Calculated properties

With r2SCAN+rVV10, we obtain for ZrSn₂Se₆ (P-31m, no. 162) a computed band gap of 0.29 eV.
With HSE06, we obtain for NaSrSb (P6₃/mmc, no. 194) a computed least direct gap of 1.20 eV.